{"formula": "SbF3", "sg": "Pnma", "xc": "r²SCAN+D4", "mass per unit volume [g/cm³]": 4.73, "ΔE vs. competing phases [meV atom⁻¹]": 6, "experiment": "SbF3 (orthorhombic, Ama2): density 4.38 g/cm³ (298 K)"}
{"formula": "monoclinic ZrThO4", "sg": "C2/c, No. 15", "case": "compare: mixture", "xc": "PBE against the same mixture", "ΔE_PBE vs. competing-phase mixture [meV atom⁻¹]": 38}
{"formula": "BrF2", "sg": "C2", "xc": "r²SCAN+rVV10", "total magnetic moment per atom [μ_B/atom]": 0.00}
{"formula": "orthorhombic PbCaSr", "sg": "Pnma, No. 62", "xc": "r²SCAN with spin-orbit coupling", "VBM spin splitting (r2SCAN) [meV]": 0.000, "Rashba spin-orbit coupling strength at the top of the valence band in r2SCAN [eV Å]": 0.00, "CB-edge spin splitting Δc from r2SCAN [meV]": 0.000, "Rashba coupling strength αR at the bottom of the conduction band in r2SCAN [eV Å]": 0.00, "valley splitting Δv of the valence band edge at the r²SCAN level [meV]": 0.000}
{"formula": "orthorhombic GaCu2SiPS3", "sg": "Pmn2_1, No. 31", "xc": "HSE06", "calculated minimum direct band gap [eV]": 1.48}
{"formula": "trigonal Ta3SeI7", "sg": "P3m1, No. 156", "xc": "r²SCAN+D3", "E_f [eV atom⁻¹]": -0.61}
{"formula": "orthorhombic ordered Hf0.5Zr0.5B2", "sg": "Cmmm, No. 65", "xc": "r2SCAN", "cell volume per atom [Å3/atom]": 10.7}
{"formula": "YOBr", "sg": "Pmmn", "xc": "r²SCAN+D3", "cell volume per atom [Å3/atom]": 23.8}
{"formula": "tetragonal CdBaSiS4", "sg": "I-4, No. 82", "xc": "r2SCAN", "mass per unit volume [g/cm³]": 3.69, "cohesive energy (E_coh) [eV atom⁻¹]": 4.13}
{"formula": "cubic TlBa", "sg": "Pm-3m, No. 221", "xc": "r2SCAN", "cell volume per atom [Å3/atom]": 39.5}
{"formula": "triclinic Ba3SiO4Te", "sg": "P1, No. 1", "xc": "PBE", "total magnetic moment per atom [μ_B/atom]": 0.00}
{"formula": "orthorhombic Cu2BaO3", "sg": "Pmma, No. 51", "xc": "r²SCAN+rVV10", "calculated bandgap energy [eV]": 0.51}
{"formula": "monoclinic InSc2NaS4", "sg": "P2/m, No. 10", "xc": "r²SCAN+rVV10", "E_f [eV atom⁻¹]": -1.75}
{"formula": "La2ReO6", "sg": "I4/mmm", "xc": "PBE", "maximum atomic magnetic moment μ_max [μB]": 0.12, "saturation magnetic polarisation Js [T]": 0.03, "magnitude of the spin polarisation P at the Fermi energy [%]": 47, "ferromagnetic stabilization energy relative to the lowest competing magnetic order [meV per magnetic atom]": 0.1}
{"formula": "orthorhombic cobalt(III) fluoride", "sg": "C222_1, No. 20", "xc": "a study of an altermagnet's splitting in HSE06 (with r²SCAN's k-mesh correction)", "average altermagnetic spin splitting (HSE06) [eV]": 0.045}
{"formula": "NaLuO2", "sg": "C2/c", "xc": "r²SCAN+rVV10", "cell volume per atom [Å3/atom]": 12.6}
{"formula": "Mn2Fe2Se5", "sg": "C2", "xc": "r2SCAN", "maximum atomic magnetic moment μ_max [μB]": 4.13, "saturation magnetic polarisation Js [T]": 0.00, "ferromagnetic stabilization energy relative to the lowest competing magnetic order [meV per magnetic atom]": -341}
{"formula": "tetragonal Ac2Sc2SrO7", "sg": "I4/mmm, No. 139", "xc": "PBE", "total magnetic moment per atom [μ_B/atom]": 0.00}
{"formula": "MgV8O9", "sg": "P-1", "xc": "r2SCAN", "mass per unit volume [g/cm³]": 5.46, "cohesive energy (E_coh) [eV atom⁻¹]": 5.89}
{"formula": "triclinic Cd13Sb10", "sg": "P-1, No. 2", "xc": "r²SCAN+rVV10", "E [GPa]": 56}
{"formula": "tetragonal Rb2SbCl6", "sg": "P4/mmm, No. 123", "xc": "r2SCAN", "r2SCAN electronic dielectric constant": 4.49}
{"formula": "NaCl-type cuprous iodide", "xc": "vdW-DF-cx", "total magnetic moment per atom [μ_B/atom]": 0.00}
{"formula": "monoclinic Mn2NiPN4", "sg": "Cm, No. 8", "xc": "r2SCAN", "E_f [eV atom⁻¹]": -0.42}
{"formula": "triclinic Na3H5O10S2", "sg": "P-1, No. 2", "xc": "PBE", "mass per unit volume [g/cm³]": 1.74, "ΔE vs. competing phases [meV atom⁻¹]": 30, "cohesive energy (E_coh) [eV atom⁻¹]": 4.04}